DFT results

According to PET-OMat-S (machine-learned potential), HfN₄TiV₂ (space group P3m1, #156) has a volume of 11.5 Å³ per atom. At the r²SCAN level, CdLiO₂Rb (space group C2/m, #12) (+2% (001) biaxial strain) shows a volume of 16.6 Å³ per atom.